Computed values

## chalcopyrite AlAgTe$_{2}$
PBEsol+D3(BJ) results
remark: doubtful: it includes the strain energy of another functional's geometry
enthalpy of formation: -0.15 eV/atom

## Nb2CN in C2/m, (100) surface, 13.4 Å film
DFT-PBE results
surface energy σ: 1.33 J/m²

## LiPSe2 in Cc
PW91 results
m$_{e}$*: 0.39 m0

## yttrium scandium aluminum nitride YSc$_{2}$AlN$_{4}$ in P2/m
DFT-PBE results
m$_{e}$*: 0.22 m0

## In3Ga2P2As3 in R3m
DFT-PBEsol results
G$_{VRH}$: 33.63 GPa
VRH Young's modulus: 85.92 GPa
second-order elastic constant C$_{11}$: 114.5 GPa
second-order elastic constant C$_{12}$: 41.47 GPa
second-order elastic constant C$_{13}$: 35.12 GPa
second-order elastic constant C$_{33}$: 127.0 GPa

## WGeSn in C2/m, (100) surface, 4.3 Å film
DFT-PBEsol results
work function Φ: 4.48 eV

## vanadium niobium selenide VNbSe$_{5}$ in P2/m
DFT-r2SCAN results
remark: doubtful: it includes the strain energy of another functional's geometry
enthalpy of formation: -0.45 eV/atom

## Si$_{6}$Ge$_{5}$Sn in P3m1, aluminum substitutional on silicon (site 3 of 6), 5.56% Al
DFT-r2SCAN results
electronic density of states near the Fermi level (within about 0.4 eV): 0.085 states/eV per atom